Calculated properties

the gas-phase dissociative ionization e⁻ + AlH(NMe2)2 → AlH(NMe2)⁺ + NMe2 + 2 e⁻ by B2GP-PLYP-D3(BJ)//ωB97X-D3(BJ) (remark: not checked against measurements) => thermochemical threshold E_th(0 K) 10.51 eV
reaction AlCpCl2* → AlCpCl* + Cl* on Al-terminated γ-TiAl(110) by harmonic transition-state theory on RPBE//rev-vdW-DF2 => log10(k_1/s⁻¹), forward step, T = 200 °C 11.6, log10(k_1/s⁻¹), forward step, T = 300 °C 11.8, log10(k_1/s⁻¹), forward step, T = 400 °C 12.0, log10(k_rev/s⁻¹) at 300 °C, per site at unit coverages 11.8, log10 of the fraction of gas-phase collisions with the surface that lead to reaction at 300 °C 0.0
gaseous WCp(CO)(NO), name: carbonyl(cyclopentadienyl)(nitrosyl)tungsten by ωB97M-V//ωB97X-D3(BJ) (remark: a ground state's spin is unsure) => multiplicity of the electronic ground state 1
the aqueous cleavage of the Y-O bond of YCl2(H2O)-OY(OH)2(H2O) (a cluster model of Y2O3) by H3PO4, 3 further explicit waters, etchant at 1 mol/L, a path on which the metal first binds the new group by ωB97M-V/SMD//B3LYP-D4 (remark: this method missed its lab check; includes the metal's uptake of water; the metal may hold too few waters; forms with a further bridge, which can be much lower, were left out) => electronic energy change from the isolated reactants to the product complex -242.9 kJ mol⁻¹
GaAs (F-43m) with Sn on 3.7% of the Ga sites (8.1×10²⁰ cm⁻³), periodic array of neutral dopants, at the undoped r2SCAN lattice, no spin-orbit coupling by HSE06 on r2SCAN geometries (remark: not checked against measurements) => number of free electrons per dopant atom 1, calculated energy gap of the pure host crystal 1.318 eV
gaseous InMe(GeH3), name: (germyl)(methyl)indium by ωB97M-V//ωB97X-D3(BJ) (remark: not checked against measurements) => adiabatic electron affinity EA_ad 1.77 eV
gas-phase dissociation CoMe(CO) → Co(CO) + CH3 by PBE0-D3(BJ)//ωB97X-D3(BJ) (remark: not checked against measurements) => BDE(0 K) 2.80 eV
Si-terminated NiSi2(111) with an adlayer of CH2CHCH2, surface cell area 1.15 nm² by rev-vdW-DF2 => work function at a coverage of 0.9 per nm² 4.25 eV, q_Bader per adsorbate (average, 0.9 nm⁻²) -0.66 e, work function at a coverage of 1.7 per nm² 4.11 eV, q_Bader per adsorbate (average, 1.7 nm⁻²) -1.67 e, work function at a coverage of 7.8 per nm² 4.03 eV, q_Bader per adsorbate (average, 7.8 nm⁻²) -0.59 e
gas-phase dissociative ionization e⁻ + Sb(NMe2)3 → Sb(NMe2)2 + NMe2⁺ + 2 e⁻ by PBE0-D3(BJ)//ωB97X-D3(BJ) (remark: not checked against measurements; a ground state's spin is unsure; the ion is taken intact, though it has a lower isomer) => thermochemical threshold E_th(0 K) 10.89 eV
O at an interstitial site in amorphous In-Ga oxide (In:Ga = 2:1 at. ratio), site relaxing to a peroxide at q = 0, first O: d(O–Ga) = 2.07 Å, d(O–In) = 2.31, 2.55 Å, second O: d(O–In) = 2.14, 2.19 Å, E_F = E_CBM, μ_O = ½E(O2) by HISS (remark: a learned potential made the glass; not checked against measurements, and a related check on crystals missed; one site in one model) => charged-state formation energy (q = 0) 0.75 eV, charged-state formation energy (q = -2) -1.50 eV
diamond cubic Si [Fd-3m], Al–In defect pair (AlSi–InSi), charge -1, spin 1/2, about C3v symmetry, nucleus: Al with 3 Si at 2.39 to 2.40 Å and 1 In at 2.71 Å, part of the defect and with the most spin by DD-PBE0 on HSE06 geometries => ²⁷Al quadrupolar coupling constant 12.5 MHz, atomic spin population (Voronoi partitioning) 0.261 electrons
gaseous RhCl2(NH2), name: amidodichlororhodium by ωB97X-D3(BJ) (remark: a ground state's spin is unsure) => Rh–Cl interatomic distance (central atom to ligand) 2.177 Å, Rh–N distance 1.762 Å, θ_Cl-Rh-Cl 123 degrees, smallest angle between Rh–Cl and Rh–N bonds at the same Rh atom 118 degrees, largest chlorine–rhodium–nitrogen bond angle 119 degrees
B_Ru in Ru(10-10) (site depth 0.7 Å) by RPBE on rescaled rev-vdW-DF2 geometries (remark: the same calculation in rev-vdW-DF2 missed its lab check on pure metals) => energy change on replacing one ruthenium atom with boron drawn from gaseous BH3 less 3/2 H2, the removed atom going to solid ruthenium -0.05 eV, segregation energy relative to the equivalent site 4.6 Å below the surface (negative if this site is favored) -1.14 eV
amorphous indium gallium oxide with an atomic In:Ga ratio of 1:1, O atom (bonded to 1 In and 2 Ga; 3.66 Å from the defect) at an O vacancy (charge 0; the missing O was bonded to 3 In; nearest metals In at 1.8 Å, In at 2.0 Å, In at 2.0 Å, Ga at 3.2 Å and In at 3.6 Å) by HSE06 on r2SCAN geometries (remark: such values missed their lab check; a learned potential made the glass) => ¹⁷O quadrupolar coupling constant C_Q 5.05 MHz
clean (0001) surface of cobalt, reaction WCl5 → WCl4* + Cl*, 0.84 nm² supercell, gas pressure 10 Pa by transition-state theory on r2SCAN+rVV10 (remark: this method missed its lab check on sticking probabilities; its electronic state is in doubt) => Arrhenius activation energy at 250 °C, relative to the adsorbed state 0.14 eV, log₁₀ of the Arrhenius prefactor for the surface reaction starting from the adsorbed state, in s⁻¹, at 250 °C 12.4, decadic logarithm of the rate coefficient in s⁻¹ for reaction out of the adsorbed state at 250 °C 11.0, log10 of the back-reaction rate constant in s⁻¹ at 250 °C 6.7, log10(forward TOF / s⁻¹) at 250 °C, without the back reaction 4.1
bixbyite In2O3 [Ia-3], vacancy–H defect pair (V_{O}–H_{i}), charge +1, C1 symmetry, local vibrational mode: the 2nd highest of 3 by RPBE at r2SCAN's lattice (remark: the H fills the vacancy) => harmonic frequency ω 781 cm^-1
hafnium-doped wurtzite GaN (12.5% of the cation sites) with 4.17% compensating cation vacancies, stress-free, Ga40Hf6N48 SQS supercell, one configuration by r2SCAN+rVV10 => effective number of nearest neighbors of Ga 4.0, mean bond distance of Ga to its bonded neighbours 1.948 Å, effective number of nearest neighbors of Hf 4.0, mean bond distance of Hf to its bonded neighbours 2.054 Å, effective number of nearest neighbors of N 3.8, mean bond distance of N to its bonded neighbours 1.958 Å
a shorted capacitor of polar (Pca21) Hf0.5Zr0.5O2 (001) between N-ended TaN(111) electrodes, 8 cation planes thick, ordered alloy, rock-salt TaN strained to fit the film, abrupt single-domain model, polarization counted from cubic fluorite, polarity named as it started, at the interface that the polarization points away from by r2SCAN+rVV10 (remark: not checked against measurements; the film didn't stay uniform, so its phase and any polarization are only the starting ones; an electrode reconstructed; the film reconstructed here) => number of contacts from film Zr to electrode Ta, normalized by interface area 5.0 per nm², minimum Zr(film)–Ta(electrode) interatomic distance d_min 3.24 Å, mean contact distance d(Zr_film–Ta_electrode) 3.77 Å
amorphous In-Ga-Zn oxide (In:Ga:Zn = 2:1:1), In atom (neighbours O at 2.17, 2.20, 2.21, 2.28 and 2.32 Å; H at 1.79 Å; nearest metal Zn at 2.93 Å; 1.79 Å from the defect) at interstitial H (charge -1; as H on metal; nearest metals In at 1.8 Å, Zn at 2.0 Å, In at 2.8 Å, In at 2.9 Å and Ga at 2.9 Å) by LAK ΔSCF on r2SCAN geometries (remark: not checked against measurements; a learned potential made the glass; usually not the lowest form at this charge; without the cell's charged background, about 0.2 eV higher per unit of positive charge) => In 3d XPS binding energy shift vs. the mean over In atoms in the defect-free film -0.10 eV
amorphous In-Ga-Zn-O (In:Ga:Zn = 4:1:1), Ga atom (with a share of the trapped electrons; neighbours O at 1.91, 1.91 and 1.92 Å; nearest metal Zn at 2.44 Å; 2.84 Å from the defect) at interstitial H (charge -1; as a hydroxyl; nearest metals Zn at 2.3 Å, Ga at 2.5 Å, In at 2.5 Å, Zn at 2.7 Å and Ga at 2.8 Å) by r2SCAN ΔSCF (remark: not checked against measurements; a learned potential made the glass; it may ionize in a larger cell; metals trap two of the electrons, and in HSE06 such forms are almost never as stable as charge +1; without the cell's charged background, about 0.2 eV higher per unit of positive charge) => Ga 2p XPS binding energy shift vs. the mean over Ga atoms in the defect-free film -0.75 eV
4H-SiC [P63mc], O on C's site, 4H polytype, hexagonal (h) C site, neutral, O relaxed off the site, 1e20 defects/cm³ by HSE06 (partly with r2SCAN force constants) + T-matrix and Boltzmann transport (remark: the same calculation in r2SCAN missed its lab check; from a small supercell, whose images affect the defect strongly) => mean phonon-defect scattering rate τ⁻¹ at 2 THz from the mass perturbation V_M alone 0.0014 ns⁻¹, mean phonon-defect scattering rate τ⁻¹ at 3 THz from the mass perturbation V_M alone 0.0073 ns⁻¹, mean phonon-defect scattering rate τ⁻¹ at 4 THz from the mass perturbation V_M alone 0.024 ns⁻¹, mean phonon-defect scattering rate τ⁻¹ at 6 THz from the mass perturbation V_M alone 0.13 ns⁻¹, mean phonon-defect scattering rate τ⁻¹ at 8 THz from the mass perturbation V_M alone 0.72 ns⁻¹, mean phonon-defect scattering rate τ⁻¹ at 12 THz from the mass perturbation V_M alone 0.85 ns⁻¹
conversion of adsorbed Al(C2H5)3Cl and adsorbed Ta(CH3)3Cl into adsorbed Ta(C2H5)(CH3)3Cl and adsorbed Al(C2H5)2Cl on Al-terminated Al3Ta(110) by rev-vdW-DF2 (remark: the barrier may be too low, as DFT didn't follow the whole path; a much lower path may exist; an earlier saddle may be higher) => Al-C bond length in the transition state (breaking bond) 3.04 Å, TS C···Ta distance (bond formation) 2.91 Å, magnitude of the TS imaginary frequency with the slab atoms held fixed 86 cm^-1, net atomic Bader charges summed over the adsorbate in the transition state -2.09 e, ΔZPE‡ (forward) 0.07 eV
2,2,6,6-tetramethyl-3,5-heptanedione (enol) adsorbed on β-Si3N4(0001) with 6.0 F and 6.0 NH per nm², non-dissociative adsorption, θ = 0.67 nm⁻² by r2SCAN+rVV10 (remark: not checked against measurements) => electronic adsorption energy ΔE_ads, exothermic negative -0.77 eV
polar Pca2₁ phase of HfO2 with 3.12 cat.% Ni and compensating vacancies on 1.56% of O sites, stress-free, Hf31NiO63 SQS supercell, one configuration by DFT-HSE06 => average clamped static dielectric constant 20.5, ε_a at fixed strain (static, long axis) 18.2, low-frequency dielectric constant along [010], clamped cell 21.8, ε_33^S (static, polar axis c) 21.4